DFT results

At the HISS level, the (1 0 1) tetragonal K2MnCl4Br2 surface in I4/mmm (22.6 Å thick) shows an EA of 6.00 eV.
According to rev-vdW-DF2, a free-standing 2D crystal of monoclinic ordered W0.5Mo0.5O3 in Pm (1 layer thick) (remark: doubtful) has an EA of 7.84 eV.
At the HSE level, the (11-20) surface of Ga3Al2PSb4 in R3m (6.4 Å film) shows an EA of 4.64 eV.
According to LDA, the (1 0 1) tetragonal Tl2SeCl2Br4 surface in I4/m (5.8 Å thick) has an EA of 4.87 eV.